First-principles data

bcc Mo Σ5 (310)[001] symmetrical tilt grain boundary with Ga impurity (Γ = 1/0.78 atoms/nm²) was studied in r²SCAN (remark: this method missed its lab check), where its impurity segregation energy from substitutional solution in bulk molybdenum, energetically most favourable site (negative if bound) equals -0.38 eV.